[r²SCAN] AuMg4Sr (space group Pmma): interband ε2 (0.5 eV) = 82, interband ε2 (0.75 eV) = 44, interband ε2 (1 eV) = 30, interband ε2 (1.25 eV) = 27, interband ε2 (1.5 eV) = 25, interband ε2 (2 eV) = 15
[r²SCAN] YNiB4 (space group I4/mmm): interband ε2 (3 eV) = 9.4, interband ε2 (5 eV) = 7.6
[r²SCAN+rVV10] SnY4AsSe2 (space group P2/m): interband ε2 (3 eV) = 8.7, interband ε2 (5 eV) = 7.7
[r²SCAN] Ir12Ba2Si7 (space group P-6): interband ε2 (3 eV) = 15, interband ε2 (5 eV) = 7.8
[r²SCAN] Ba3AgGa2 (space group Cmmm): interband ε2 (3 eV) = 7.1, interband ε2 (5 eV) = 4.0
[r²SCAN] SmOs2Si2 (space group I4/mmm): interband ε2 (3 eV) = 10, interband ε2 (5 eV) = 10
[r²SCAN] Zn2RhTi (space group P21/m): interband ε2 (3 eV) = 18, interband ε2 (5 eV) = 9.5
[r²SCAN] NiLaPN (space group P4/nmm): interband ε2 (0.5 eV) = 9.9, interband ε2 (0.75 eV) = 16, interband ε2 (1 eV) = 7.6, interband ε2 (1.25 eV) = 4.2, interband ε2 (1.5 eV) = 7.6, interband ε2 (2 eV) = 5.0
[r²SCAN] BePt2Fe (space group P4/mmm): interband ε2 (3 eV) = 17, interband ε2 (5 eV) = 7.2
[r²SCAN] ZnAgMg2 (space group Pmmm): interband ε2 (0.5 eV) = 67, interband ε2 (0.75 eV) = 40, interband ε2 (1 eV) = 32, interband ε2 (1.25 eV) = 45, interband ε2 (1.5 eV) = 47, interband ε2 (2 eV) = 14
[r²SCAN] AlAu5Pd6 (space group Immm): interband ε2 (0.5 eV) = 20, interband ε2 (0.75 eV) = 30, interband ε2 (1 eV) = 32, interband ε2 (1.25 eV) = 31, interband ε2 (1.5 eV) = 28, interband ε2 (2 eV) = 17
[r²SCAN] Sc2ZrIr3 (space group P4/mmm): interband ε2 (3 eV) = 11, interband ε2 (5 eV) = 16
[r²SCAN] AuPt3Sr2Ge4 (space group P-4m2): interband ε2 (3 eV) = 6.5, interband ε2 (5 eV) = 6.8
[r²SCAN] Rh4HoB4 (space group P42/nmc): interband ε2 (3 eV) = 16, interband ε2 (5 eV) = 8.6
[r²SCAN] Al2Ga5Zn2 (space group Ima2): interband ε2 (3 eV) = 11, interband ε2 (5 eV) = 2.3
[r²SCAN+rVV10] MnCrS4 (space group P2/m): interband ε2 (0.5 eV) = 20, interband ε2 (0.75 eV) = 14, interband ε2 (1 eV) = 11, interband ε2 (1.25 eV) = 12, interband ε2 (1.5 eV) = 7.7, interband ε2 (2 eV) = 7.7
[r²SCAN] Ga3RuMg2 (space group P63/mmc): interband ε2 (0.5 eV) = 41, interband ε2 (0.75 eV) = 22, interband ε2 (1 eV) = 40, interband ε2 (1.25 eV) = 26, interband ε2 (1.5 eV) = 21, interband ε2 (2 eV) = 21
[r²SCAN] ZnNi3La4 (space group Pmm2): interband ε2 (0.5 eV) = 72, interband ε2 (0.75 eV) = 51, interband ε2 (1 eV) = 38, interband ε2 (1.25 eV) = 29, interband ε2 (1.5 eV) = 26, interband ε2 (2 eV) = 20
[r²SCAN] NiCoTiHf (space group F-43m): interband ε2 (0.5 eV) = 66, interband ε2 (0.75 eV) = 47, interband ε2 (1 eV) = 30, interband ε2 (1.25 eV) = 23, interband ε2 (1.5 eV) = 17, interband ε2 (2 eV) = 14
[r²SCAN] Be2Ni3Si2 (space group R3m): interband ε2 (0.5 eV) = 51, interband ε2 (0.75 eV) = 25, interband ε2 (1 eV) = 23, interband ε2 (1.25 eV) = 17, interband ε2 (1.5 eV) = 18, interband ε2 (2 eV) = 11
[r²SCAN] AlNi2Y2 (space group Cmmm): interband ε2 (0.5 eV) = 60, interband ε2 (0.75 eV) = 47, interband ε2 (1 eV) = 30, interband ε2 (1.25 eV) = 24, interband ε2 (1.5 eV) = 23, interband ε2 (2 eV) = 17
[r²SCAN] BaZnGa (space group P-1): interband ε2 (0.5 eV) = 25, interband ε2 (0.75 eV) = 25, interband ε2 (1 eV) = 20, interband ε2 (1.25 eV) = 16, interband ε2 (1.5 eV) = 15, interband ε2 (2 eV) = 17
[r²SCAN+rVV10] Nb4CuC2S4 (space group P3m1): interband ε2 (0.5 eV) = 34, interband ε2 (0.75 eV) = 21, interband ε2 (1 eV) = 13, interband ε2 (1.25 eV) = 7.7, interband ε2 (1.5 eV) = 7.1, interband ε2 (2 eV) = 11
[r²SCAN] Zn5Rh2Ba (space group Immm): interband ε2 (0.5 eV) = 61, interband ε2 (0.75 eV) = 35, interband ε2 (1 eV) = 26, interband ε2 (1.25 eV) = 31, interband ε2 (1.5 eV) = 23, interband ε2 (2 eV) = 13
[r²SCAN] YSc2MgRh4 (space group R-3m): interband ε2 (3 eV) = 9.1, interband ε2 (5 eV) = 12
[r²SCAN] Ta3Be2B4 (space group C2/m): interband ε2 (3 eV) = 16, interband ε2 (5 eV) = 9.7
[r²SCAN] BiIn5Mg2 (space group Pbam): interband ε2 (0.5 eV) = 231, interband ε2 (0.75 eV) = 115, interband ε2 (1 eV) = 73, interband ε2 (1.25 eV) = 46, interband ε2 (1.5 eV) = 32, interband ε2 (2 eV) = 20
[r²SCAN] Al4AuLa (space group Cmcm): interband ε2 (3 eV) = 16, interband ε2 (5 eV) = 7.0
[r²SCAN] Ir3LaGe2 (space group P6/mmm): interband ε2 (3 eV) = 10, interband ε2 (5 eV) = 8.4
[r²SCAN] Cu2Pd8Si (space group C2/m): interband ε2 (3 eV) = 11, interband ε2 (5 eV) = 5.4
[r²SCAN] RhZr2Mg (space group P4mm): interband ε2 (3 eV) = 16, interband ε2 (5 eV) = 7.6
[r²SCAN] Y2Sc3 (space group I4/mmm): interband ε2 (3 eV) = 8.2, interband ε2 (5 eV) = 3.7